First-principles data

MnFe9CoPt (space group No. 99), Al at the Fe position (site 2 of 6), 1 in every 18 substituted; r2SCAN+rVV10; density of states N(E) averaged over approximately E_F ± 0.4 eV 0.563 states/eV per atom; spin polarization around the Fermi energy -46.38 %; maximum site-projected spin moment 3.368 Bohr magnetons